Simulation summary

r2SCAN ΔSCF on r2SCAN+rVV10 geometries run on bare GaN(10-10), C atom (bonded to 3 H and C; one of 2 alike) of intact adsorbed acetylacetone (enol), coverage 1.01 per nm² (remark: its lab check passed, but had no case like this; at best metastable, as a reacted form is lower) finished: C 1s binding energy (referenced to the vacuum level of the adsorbate-free surface, calibrated to one measured line) = 289.55 eV